At the r2SCAN shifted to the HSE06 gap level, CuMgO6Pt2 [Cmmm] shows a calculated blueshift of the absorption onset from the bandgap of 0.38 eV, a direct-transition absorption onset at α = 10 × 10⁴ cm⁻¹ of 3.38 eV, a linear absorption coefficient (direct transitions, 589 nm) of 0.00 per μm and an ideal PCE at 0.5 μm absorber thickness (direct transitions only) of 7.9 %.